Simulation summary

We ran r2SCAN+rVV10 on CdZr3C in Cmcm and found that its mass density is 7.03 g/cm³, its ΔE vs. competing phases is -5 meV per atom, its E_coh per atom is 5.93 eV per atom and its DOS at the Fermi level is 0.64 per eV per atom.

We ran r2SCAN+rVV10 on BaGe5 in Imma and found that its max. plasma freq. is 7.79 eV and its plasma frequency ratio (largest/intermediate) is 2.8.

We ran hybrid DFT (HSE06) on RbOH in Cmc21 and found that its calculated smallest valence-to-conduction band separation at the same k-point is 5.46 eV.

We ran hybrid DFT (HSE06) on chalcopyrite CdSiAs2 in I-42d and found that its magnetization M is 0.00 μB per atom.

We ran phonons alone in r2SCAN, at 300 K on BeHfSi in P63/mmc and found that its electronic mean free path ℓ at T = 300 K calculated with r²SCAN is 33.8 nm.

When Cu6Li19Cl17 in Cmmm is calculated with DFT (r2SCAN), the hyperbolic window width ΔE is 1.27 eV, the CIE 1976 a,b chroma is 26, the lightness L* is 49, the red–green coordinate a* is 9, the CIELAB yellow-blue coordinate b* is 24 and the lowest principal plasma energy is 0.00 eV.

We ran DFT (r2SCAN) on Ni5LaSb3 in P4/mmm and found that its mass density is 8.48 g/cm³, its ΔE vs. competing phases is 75 meV per atom, its E_coh per atom is 4.26 eV per atom and its DOS at the Fermi level is 0.69 per eV per atom.

In experiments on YB2C2 (phase not stated), the band gap is 0 eV (a metal, no gap). We ran DFT (r2SCAN) on YB2C2 in Pbcn and found that its calculated band-gap energy is 0.00 eV.

When Pd2RbAs2 in Cmcm is calculated with phonons alone in r2SCAN, at 300 K, the electronic mean free path ℓ at T = 300 K calculated with r²SCAN is 5.8 nm.

We ran DFT (r2SCAN) on AlKSe2 in I4/mcm and found that its mass density is 3.55 g/cm³, its ΔE vs. competing phases is 31 meV per atom and its E_coh per atom is 3.70 eV per atom.

We ran r2SCAN, of the electrons alone, at long wavelengths on Cs2GeO3 in Cmcm and found that its optical refractive index is 1.701 and its linear birefringence is 0.045.

We ran RPBE against the same structure on CoP2 in Pnnm (compare: structure) and found that its RPBE energy relative to the lower-energy structure reported for its trial is 34 meV per atom.

We ran r2SCAN+rVV10, from the optical spectrum on CaGeN in P4/nmm (wavelength: 550, thickness: 20) and found that its free-carrier plasma energy is 5.63 eV.

We ran DFT (r2SCAN) on Sn2Ir in Fm-3m and found that its line resistivity at 8 nm linewidth and 300 K (square cross-section, r2SCAN) is 28.0 uOhm cm.

We ran DFT (r2SCAN) on Ti3Cd2O8 in C2/m and found that its static relative permittivity is 39.5.

We ran r2SCAN+rVV10 on Ca3B2C4N4 in C2/m and found that its magnetization M is 0.00 μB per atom.